With r2SCAN+rVV10, we obtain for a surface Zr atom (bonded to 6 O and H; 0.9 Å below the adsorbate-free surface's top heavy atom) beside intact adsorbed SiHCl3 on bare monoclinic ZrO2(-111) (coverage 0.75 per nm²) (remark: at best metastable, as a reacted form is lower) a distance from Zr to its nearest bonded O neighbour of 2.01 Å, a maximum bond distance r_max(Zr–O) of 2.44 Å and a bond distance R(Zr–H) of 2.10 Å.